First-principles data

Calculations on CuBiSeO (space group P4/nmm, tetragonal) (biaxial ε∥ = +1.5%, (001) plane) with DFT-PBEsol yield a strain normal to the (001) plane of -1.946 %.
Calculations on TlAg2BSe4 (space group I-4, tetragonal) with DFT-r2SCAN yield a lowest optical phonon at the zone centre (negative if imaginary) of 15.92 cm⁻¹.
Calculations on Zn5SSe4 (space group I4/mmm, tetragonal) with DFT-r2SCAN yield a density of states within about 0.2 eV of the Fermi level of 0.243 states/eV per atom.
Calculations on CuAu-ordered InCuS2 (space group P-4m2, tetragonal) (biaxial ε∥ = +0.5%, (001) plane) with HISS yield a calculated band gap of 1.78 eV. Measurements on unstrained InCuS2 (chalcopyrite, I-42d) find a band gap of 1.5 eV (298 K).
Calculations on Sn2Se (space group P63/mmc, hexagonal) with DFT-PBEsol yield a volume of 25.6 Å³ per atom.
Calculations on K2NbO3F (space group I4mm) with DFT-PBEsol yield a lowest optical phonon at the zone centre (negative if imaginary) of 83.59 cm⁻¹, a mean electronic relative permittivity of 3.750, a long-wavelength refractive index (mean over directions) of 1.937 and a birefringence (extraordinary less ordinary index) of -0.361.
Calculations on Ga2Al3As2Sb3 (space group R3m) (at 1.5 GPa) with AM05 yield a volume of 25.9 Å³ per atom.
Calculations on In2SSeTe (space group P21/m, monoclinic) with vdW-DF2 yield a calculated smallest direct gap of 0.269 eV.